First-principles data

With ωB97M-V//ωB97X-D3(BJ), we obtain for the gas-phase dissociative ionization e⁻ + AlF3(SMe2) → AlF3⁺ + Me2S + 2 e⁻ (remark: not checked against measurements; unsure, as CCSD(T) disagrees) a thermodynamic threshold (T = 0 K) of 15.43 eV.
Calculations on the dissociation of an isolated RuH(PF3)2 molecule into Ru(PF3)2 and H⁻ upon capture of a free electron with B2GP-PLYP-D3(BJ)//ωB97X-D3(BJ) (remark: not checked against measurements; a ground state's spin is unsure) yield a thermodynamic threshold (T = 0 K) of 2.31 eV.
With ωB97M-V//ωB97X-D3(BJ), we obtain for the gas-phase electron–CaBr2 collision process yielding the CaBr⁺ fragment ion, a neutral Br atom and 2 free electrons (remark: not checked against measurements) a thermodynamic threshold (T = 0 K) of 10.27 eV.
Calculations on the GeH3⁻ + BCl2 fragmentation channel in DEA to gaseous B(GeH3)Cl2 with B2GP-PLYP-D3(BJ)//ωB97X-D3(BJ) (remark: not checked against measurements) yield a thermodynamic threshold (T = 0 K) of 1.94 eV.
With r²SCAN-D4//ωB97X-D3(BJ), we obtain for the dissociation of an isolated SbO2Br molecule into SbOBr and O⁻ upon capture of a free electron (remark: not checked against measurements) a thermodynamic threshold (T = 0 K) of 0.90 eV.
Calculations on the gas-phase ion-pair formation e⁻ + AlCl3(NMe3) → AlCl3⁻ + NMe3⁺ + e⁻ with r²SCAN-D4//ωB97X-D3(BJ) (remark: not checked against measurements) yield a thermodynamic threshold (T = 0 K) of 7.84 eV.
Calculations on the gas-phase dissociative ionization e⁻ + Co(tmeda) → Co + tmeda⁺ + 2 e⁻ (tmeda: tetramethylethylenediamine) with r²SCAN-D4//ωB97X-D3(BJ) (remark: not checked against measurements; a ground state's spin is unsure) yield a thermodynamic threshold (T = 0 K) of 7.78 eV.
Calculations on the gas-phase ion-pair formation e⁻ + Hf(SiMe3)(OMe)3 → Hf(OMe)3⁺ + SiMe3⁻ + e⁻ with r²SCAN-D4//ωB97X-D3(BJ) (remark: not checked against measurements) yield a thermodynamic threshold (T = 0 K) of 7.89 eV.